Calculated properties

r²SCAN gives a Ga atom (bonded to 4 O; 3.91 Å from the defect) at interstitial H (charge -1; as H on metal; nearest metals Ga at 1.5 Å, Ga at 2.3 Å, Ga at 2.9 Å, Ga at 3.3 Å and In at 3.4 Å) in amorphous indium-gallium oxide (1:5 In:Ga) (remark: not checked against measurements; a learned potential made the glass; usually not the lowest form at this charge; without the cell's charged background, about 0.2 eV higher per unit of positive charge; with the core hole its sign may differ) a Ga 1s binding energy shift in the initial-state approximation, relative to the Ga mean in the pristine film of -0.15 eV and an initial-state Ga 1s core-level shift (CLS) from the same atom's binding energy in the pristine structure of 0.00 eV.
r²SCAN gives a Ga atom (bonded to 4 O; 2.79 Å from the defect) at an O vacancy (charge 0; the missing O was bonded to 3 Ga; nearest metals Ga at 1.5 Å, In at 2.2 Å, Ga at 2.8 Å, Ga at 2.9 Å and Ga at 3.4 Å) in amorphous indium-gallium oxide (1:2 In:Ga) (remark: not checked against measurements; a learned potential made the glass; with the core hole its sign may differ) a Ga 1s binding energy shift in the initial-state approximation, relative to the Ga mean in the pristine film of 0.03 eV and an initial-state Ga 1s core-level shift (CLS) from the same atom's binding energy in the pristine structure of 0.02 eV.
r²SCAN predicts that a Ga atom (bonded to 5 O; 3.73 Å from the defect) at an O vacancy holding one H (charge +1; as H on metal; the missing O was bonded to 3 Ga; nearest metals Ga at 1.8 Å, Ga at 1.8 Å, Ga at 2.0 Å, Zn at 2.9 Å and Ga at 3.0 Å) in amorphous gallium-zinc oxide (5:1 Ga:Zn) (remark: not checked against measurements; a learned potential made the glass; without the cell's charged background, about 0.2 eV higher per unit of positive charge; with the core hole its sign may differ) has a Ga 1s binding energy shift in the initial-state approximation, relative to the Ga mean in the pristine film of -0.32 eV and an initial-state Ga 1s core-level shift (CLS) from the same atom's binding energy in the pristine structure of 0.04 eV.
r²SCAN gives a Ga atom (bonded to 5 O; to 4 O without the defect; 3.34 Å from the defect) at an O vacancy (charge 0; the missing O was bonded to 2 Ga and 1 Zn; nearest metals Zn at 1.5 Å, Ga at 1.6 Å, Ga at 1.8 Å, Ga at 3.1 Å and Ga at 3.3 Å) in amorphous gallium-zinc oxide (2:1 Ga:Zn) (remark: not checked against measurements; a learned potential made the glass; with the core hole its sign may differ) a Ga 1s binding energy shift in the initial-state approximation, relative to the Ga mean in the pristine film of -0.39 eV and an initial-state Ga 1s core-level shift (CLS) from the same atom's binding energy in the pristine structure of -0.29 eV.
r²SCAN predicts that a Ga atom (with a share of the trapped electrons; neighbours O at 1.87, 1.88 and 1.96 Å; nearest metal Zn at 2.49 Å; 1.74 Å from the defect) at an O vacancy (charge 0; the missing O was bonded to 2 In, 1 Ga and 1 Zn; nearest metals Zn at 1.7 Å, Ga at 1.7 Å, In at 2.4 Å, In at 2.4 Å and Ga at 3.3 Å) in amorphous In-Ga-Zn-O (In:Ga:Zn = 4:1:1) (remark: not checked against measurements; a learned potential made the glass; with the core hole its sign may differ) has a Ga 1s binding energy shift in the initial-state approximation, relative to the Ga mean in the pristine film of 0.11 eV and an initial-state Ga 1s core-level shift (CLS) from the same atom's binding energy in the pristine structure of 0.17 eV.